Calculated properties

tetragonal Au2 Cu1 Sc3 (space group #123) by SevenNet-0 (machine-learned potential) → energy of formation -0.7 eV per atom
trigonal Se8 Sn2 Ti1 Zr1 (space group #156) by r²SCAN0+SOC → computed widest gap near the Fermi level 1.491 eV, computed gap between filled and empty levels 1.491 eV
tetragonal Fe4 Ir1 (space group #87) by TM → computed band gap 0.0 eV
tetragonal As2 Fe4 Y1(100) slab (space group #136), 7.1 Å thick film by GGA-PBEsol → net moment 0.7 μB per atom